compound; functional; shortest Ir-Ir distance [Å]
Σ43 (761)[-111] symmetric tilt grain boundary in fcc Ir; r2SCAN meta-GGA; 2.48